Simulation summary

r2SCAN+rVV10 predicts that a top Sc atom (originally bonded to 6 F) carrying 1 I (the surface has 1 F fewer) on ScF3(100) at its sixfold site (1.62 nm² cell) has a Bader charge of the Sc atom of 2.22 e, an outward displacement of the Sc atom of -0.34 Å, a length of the Sc atom's shortest bond to the surface of 2.01 Å and a number of the Sc atom's remaining bonds to the surface of 5.